First-principles data

According to transition-state theory on rev-vdW-DF2//r²SCAN+rVV10 (no better than guessing on published processes), the initial uptake of SiCl4 with no inhibitor on bare (100) face of silicon (asymmetric dimers, p(2×2) periodicity) versus noncrystalline SiO2 carrying 4.1 OH groups per square nanometre (gas-phase precursor at a pressure of 10 Pa) (remark: this method missed its lab check on sticking probabilities; first steps on ideal surfaces, not a film's selectivity; one patch of a glass that a learned potential made; the limits are for a further step that takes 1 s or no time; the reference surface relaxed to a lower form; the slab has a lower form; this approach missed its lab check on selectivity; uptake on bare Si may be too low) has a lower bound on log10 of the ratio of the uptake rate on bare Si to that on SiO2 at 600 °C of 3.7 and an upper-bound log10 relative uptake rate on clean, unpassivated Si with respect to SiO2 at 600 °C of 5.1.